Computed values

Ca3Pd3Zn2 (Cmcm) by DFT-r2SCAN -> real part ε_1 of the complex permittivity for 633 nm light -8.9, imaginary relative permittivity (2nk) at 633 nm 11
AuMoV2 (P4/nmm) by DFT-r2SCAN -> real part ε_1 of the complex permittivity for 633 nm light -9.1, imaginary relative permittivity (2nk) at 633 nm 37
Sn2AuPt (Pmmn) by DFT-r2SCAN -> real part ε_1 of the complex permittivity for 633 nm light -5.5, imaginary relative permittivity (2nk) at 633 nm 23
AlInHfSc (P4mm) by DFT-r2SCAN -> real part ε_1 of the complex permittivity for 633 nm light 1.3, imaginary relative permittivity (2nk) at 633 nm 16
AuLa4Br5 (C2/m) by r2SCAN+rVV10 -> real part ε_1 of the complex permittivity for 633 nm light 0.87, imaginary relative permittivity (2nk) at 633 nm 4.6
CaC18 (P-62m) by r2SCAN+rVV10 -> real part ε_1 of the complex permittivity for 633 nm light -1.7, imaginary relative permittivity (2nk) at 633 nm 2.3
RhWNb6 (I4/mmm) by DFT-r2SCAN -> real part ε_1 of the complex permittivity for 633 nm light -9.3, imaginary relative permittivity (2nk) at 633 nm 29
SrZrTaIr2 (I-4m2) by DFT-r2SCAN -> real part ε_1 of the complex permittivity for 633 nm light 3.2, imaginary relative permittivity (2nk) at 633 nm 13
InAuPd4 (C2/m) by DFT-r2SCAN -> real part ε_1 of the complex permittivity for 633 nm light -7.2, imaginary relative permittivity (2nk) at 633 nm 15
Ta4N5 (I4/m) by DFT-r2SCAN -> real part ε_1 of the complex permittivity for 633 nm light -1.3, imaginary relative permittivity (2nk) at 633 nm 28
Pt6Mg5Sc (Cmmm) by DFT-r2SCAN -> real part ε_1 of the complex permittivity for 633 nm light -10, imaginary relative permittivity (2nk) at 633 nm 18
Al2IrRh (P4/mmm) by DFT-r2SCAN -> real part ε_1 of the complex permittivity for 633 nm light 1.5, imaginary relative permittivity (2nk) at 633 nm 14